Computed values

Task: estimate the r2SCAN meta-GGA result for 8H-ZnS in P63mc (+4.5% uniaxial strain along [0001]).
Answer: ε(0) 8.9
Measurements on unstrained ZnS (sphalerite, F-43m) find a static permittivity of 7.9 (above 1 MHz).

Task: estimate the GGA-PBE result for Cs₂O in R3̄m (remark: doubtful).
Answer: ε(0) 12.1

Q: What does PBE+D3(BJ) give for CdSnBr₆ in R3?
A: The ε(0) is 7.5.

Q: What does GGA-PBEsol give for elpasolite Cs₂AgSbCl₆ (+1% biaxial strain parallel to (110))?
A: The ε(0) is 13.3.

Task: estimate the GGA-PBEsol result for Li₈GeO₆ in R3̄.
Answer: ε(0) 11.0

Q: What does GGA-PBE give for CaWO4 in I41/a?
A: The ε(0) is 11.4.
Measurements on it find a static permittivity of 10 (ceramic, microwave frequency, sintered 1150 C).

Q: What does GGA-PBEsol give for ScGa₂AlO₆ in R3 (-0.75% biaxial strain parallel to (0001))?
A: The ε(0) is 14.9.

Q: What does PBE+D3(BJ) give for CuBr-IV in P4/nmm (+1.5% biaxial strain parallel to (001)) (remark: doubtful: the cell may not be fully relaxed)?
A: The ε(0) is 11.2.
As measured, unstrained CuBr (zincblende, F-43m) has a static permittivity of 8 (at 3 MHz).